Calculated properties

HSE06 hybrid DFT run on Al11Co in P-3m1, neutral Al-on-Co antisite defect, 48-atom cell (remark: doubtful) finished: M_tot per cell = 3.284 μ_B
HSE06 hybrid DFT run on V2RuBaO8(10-10) surface in P-3m1, 4.8 Å film finished: ionization potential (IP) = 6.04 eV
r2SCAN meta-GGA run on TaMg2N3, thin film exposing the (100) face, about 10 Å thick ({11-20} on the underlying hexagonal axes), with Cd for the outermost Mg finished: ionization potential (IP) = 5.06 eV
optB88-vdW run on ZnPdYGe2 in I-4m2, substitutional Sb on the Ge site, 1 in 10 (remark: doubtful: it includes the strain energy of another functional's geometry) finished: energy of substitution = 0.62 eV
DFT (PBEsol) run on SnCd2Cs2Te4 in C2/m finished: V/N = 36.8 Å^3/atom
HSE06 hybrid DFT run on Sn2Pb3S2Se3(11-20) surface in R3m, 6.3 Å film (remark: doubtful: the cells may differ in a second way, such as a distortion that only some of them made, so their differences needn't come from the stated change) finished: computed smallest direct gap = 1.086 eV
r2SCAN meta-GGA run on Nb8Ta3(001) surface in C2/m, 18.6 Å film finished: average nearest-neighbor distance ⟨dNN⟩ = 2.761 angstrom, film thickness (nucleus to nucleus) = 17.61 angstrom, closest atom–atom distance = 2.627 angstrom
TASK run on NiScMg(110) surface in P4/mmm, 6.7 Å film finished: density of states N(E) averaged over approximately EF ± 0.2 eV = 0.565 states/eV per atom
DFT (PBEsol) run on SnSc2O2(100) surface in I4/mmm, 3.6 Å film finished: work function = 4.59 eV
DFT (PBEsol) run on Au4RhSc5 in P4/mmm finished: V/N = 18.4 Å^3/atom
DFT (PBEsol) run on Ga2Rh2Sr in P4/nmm (remark: without LO-TO splitting) finished: maximum zone-center phonon frequency (no LO-TO splitting) = 238 cm-1
r2SCAN meta-GGA run on Ir8NbTa3 in P1 finished: density of states N(E) averaged over approximately EF ± 0.4 eV = 0.582 states/eV per atom, enthalpy of mixing ΔH_mix from the C2/m end members TaIr2 and NbIr2 = 0.236 meV atom⁻¹
r2SCAN meta-GGA run on BiYO3 in R3c finished: cell length a = 6.036 angstrom, lattice parameter c = 14.99 angstrom, theoretical density = 7.285 g/cm³
HSE06 hybrid DFT run on YbRu2P2 in I4/mmm, neutral P-on-Ru antisite, 25-atom cell, from the pure elements (remark: doubtful: it includes the strain energy of another functional's geometry) finished: E_form = 3.77 eV
r2SCAN meta-GGA run on WTa5(100) surface in Cmmm, 13.8 Å film finished: average nearest-neighbor distance ⟨dNN⟩ = 2.780 angstrom, film thickness (nucleus to nucleus) = 11.51 angstrom, closest atom–atom distance = 2.719 angstrom
DFT (PBEsol) run on Sn4Zn3CaSr2 in P-4m2, neutral Sr-site vacancy, 30-atom cell finished: density of states N(E) averaged over approximately EF ± 0.4 eV = 0.360 states/eV per atom
N12 run on AlIn4P4Sb(100) surface in Imm2, 8.4 Å film (remark: doubtful: it includes the strain energy of another functional's geometry) finished: E_surf = 0.53 J m⁻²
r2SCAN meta-GGA run on SnSrF6 in Immm finished: V/N = 21.1 Å^3/atom
r2SCAN meta-GGA run on hexagonal TaB2, substitutional W on the Ta site, 1 in 8 finished: density of states N(E) averaged over approximately EF ± 0.4 eV = 0.299 states/eV per atom
r2SCAN meta-GGA run on SnTeO5 in C2/c finished: formation energy per atom = -1.17 eV atom⁻¹
r2SCAN meta-GGA run on WNb2ZrN4 in P3m1, substitutional Ta on the Nb site (site 1 of 2), 1 in 8 finished: density of states N(E) averaged over approximately EF ± 0.4 eV = 0.297 states/eV per atom
DFT (PBEsol) run on Si5C in P2/m, neutral C vacancy, 24-atom cell, C-rich finished: E_form = -0.13 eV
HSEsol run on Nb11Ta, thin film exposing the (001) face, about 15 Å thick, with Ti for the outermost Nb finished: computed band gap Eg = 0.00 eV
optB88-vdW run on Zn2Au2MgBa(10-10) surface in P-3m1, 7.8 Å film finished: work function = 1.75 eV